We ran r²SCAN+rVV10 on glassy hafnium titanium oxide (Hf0.86Ti0.14O2) (remark: a learned potential made the glass) and found that its harmonic heat capacity (500 K) is 0.347 J/(g K) and its harmonic heat capacity (600 K) is 0.359 J/(g K).
When glassy Si-Al-Zr-B-O-N (cation ratio Si:Al:Zr:B = 42:23:23:12, N/(N+O) = 0.44) is calculated with r²SCAN+rVV10 (remark: a learned potential made the glass), the harmonic heat capacity (500 K) is 0.796 J/(g K) and the harmonic heat capacity (600 K) is 0.845 J/(g K).
When amorphous As50Ga17Se33 is calculated with r²SCAN+rVV10 (remark: a learned potential made the glass), the harmonic heat capacity (500 K) is 0.324 J/(g K) and the harmonic heat capacity (600 K) is 0.326 J/(g K).
When glassy Hf-Al-La-Si-O-N (cation ratio Hf:Al:La:Si = 46:44:5:5, N/(N+O) = 0.05) is calculated with r²SCAN+rVV10 (remark: a learned potential made the glass), the harmonic heat capacity (500 K) is 0.451 J/(g K) and the harmonic heat capacity (600 K) is 0.470 J/(g K).
We ran r²SCAN+rVV10 on amorphous Si53C30H10N7 at 2.502 g/cm³ (remark: a learned potential made the glass) and found that its harmonic heat capacity (100 K) is 0.199 J/(g K), its harmonic heat capacity (150 K) is 0.374 J/(g K), its harmonic heat capacity (200 K) is 0.531 J/(g K), its harmonic heat capacity (250 K) is 0.663 J/(g K), its harmonic heat capacity (300 K) is 0.770 J/(g K) and its harmonic heat capacity (400 K) is 0.920 J/(g K).
We ran r²SCAN+rVV10 on glassy B–N (68 at.% B and 32 at.% N, 3.021 g/cm3) (remark: a learned potential made the glass) and found that its harmonic heat capacity (500 K) is 1.43 J/(g K) and its harmonic heat capacity (600 K) is 1.59 J/(g K).
We ran r²SCAN+rVV10 on glassy Sn–Ge–Te–Se (11 at.% Sn, 24 at.% Ge, 27 at.% Te and 38 at.% Se) (remark: a learned potential made the glass) and found that its harmonic heat capacity (100 K) is 0.196 J/(g K), its harmonic heat capacity (150 K) is 0.226 J/(g K), its harmonic heat capacity (200 K) is 0.241 J/(g K), its harmonic heat capacity (250 K) is 0.248 J/(g K), its harmonic heat capacity (300 K) is 0.252 J/(g K) and its harmonic heat capacity (400 K) is 0.257 J/(g K).
We ran DFT (r2SCAN) on a-Co–Hf (89 at.% Co and 11 at.% Hf) (remark: a learned potential made the glass; some cells are partly ordered) and found that its harmonic heat capacity (100 K) is 0.203 J/(g K), its harmonic heat capacity (150 K) is 0.265 J/(g K), its harmonic heat capacity (200 K) is 0.295 J/(g K), its harmonic heat capacity (250 K) is 0.312 J/(g K), its harmonic heat capacity (300 K) is 0.321 J/(g K) and its harmonic heat capacity (400 K) is 0.332 J/(g K).
We ran r²SCAN+rVV10 on amorphous Si24Se76 (remark: a learned potential made the glass) and found that its harmonic heat capacity (100 K) is 0.225 J/(g K), its harmonic heat capacity (150 K) is 0.275 J/(g K), its harmonic heat capacity (200 K) is 0.306 J/(g K), its harmonic heat capacity (250 K) is 0.325 J/(g K), its harmonic heat capacity (300 K) is 0.338 J/(g K) and its harmonic heat capacity (400 K) is 0.352 J/(g K).
When amorphous Ta50Ti30Bi20 oxide is calculated with r²SCAN+rVV10 (remark: a learned potential made the glass), the harmonic heat capacity (500 K) is 0.385 J/(g K) and the harmonic heat capacity (600 K) is 0.398 J/(g K).
When glassy Sb–Te (35 at.% Sb and 65 at.% Te) is calculated with r²SCAN+rVV10 (remark: a learned potential made the glass), the harmonic heat capacity (500 K) is 0.197 J/(g K) and the harmonic heat capacity (600 K) is 0.198 J/(g K).
We ran r²SCAN+rVV10 on glassy BSiYOx (B:Si:Y = 37:32:31) (remark: a learned potential made the glass) and found that its harmonic heat capacity (500 K) is 0.783 J/(g K) and its harmonic heat capacity (600 K) is 0.831 J/(g K).